Calculated properties

Crystal & Symmetry & Case & Functional & Remark & Surface formation energy with respect to the bulk and H$_2$ molecules [J/m²] \\
\hline
zinc-blende SiGe(110) surface & F$\bar{4}$3m, cubic & 9.8-Å-thick slab passivated with hydrogen & PBE & doubtful: it includes the strain energy of another functional's geometry & 0.255 \\
Ge(111) surface & - & 19.7-Å-thick slab passivated with hydrogen & PBEsol & - & 0.314 \\
Si(001) surface & - & 4.1-Å-thick slab passivated with hydrogen & PBEsol & - & 0.483 \\
zinc-blende SiC(110) surface & - & 20.0-Å-thick slab passivated with hydrogen & PBEsol & - & -0.031 \\